- SiMe3(NHSiMe3) adsorbed on Si(100)-(2×1), with one Cl on each dimer atom, associative (non-dissociative) adsorption at 0.85 nm⁻²: HSE06-D3//r2SCAN+rVV10 (remark: not checked against measurements) electronic adsorption energy ΔE_ads, exothermic negative -0.56 eV